Computed values

Task: estimate the ωB97X-D3(BJ) result for the IrF₆ + Zn(C₂H₅)₂ → Ir(C₂H₅)F₅ + Zn(C₂H₅)F ligand-exchange transition state in the gas phase (quartet path, step 2 of 2).
Answer: distance between the Zn and F atoms that become bonded in the reaction 1.88 Å and MBO of the Zn–F bond that forms in the reaction 0.46

Q: What does ωB97X-D3(BJ) give for the product-side complex on the gas-phase ligand-exchange pathway from MoO₂F₂ + Zn(C₂H₅)₂ to MoO₂(C₂H₅)F + Zn(C₂H₅)F (S = 0)?
A: The distance between the Zn and F atoms that become bonded in the reaction is 1.94 Å and the MBO of the Zn–F bond that forms in the reaction is 0.40.